First-principles data

r2SCAN run on Ca6EuO(PO4)4 (No. 166) finished: electrons per atom (filled shells, Eu 5d) = 0.6, band centre from the valence band top (filled shells, Eu 5d) = -6.90 eV, electrons per atom (filled shells, Eu 4f) = 7.0, band centre from the valence band top (filled shells, Eu 4f) = -0.10 eV, electrons per atom (filled shells, P 3p) = 1.0, band centre from the valence band top (filled shells, P 3p) = -8.91 eV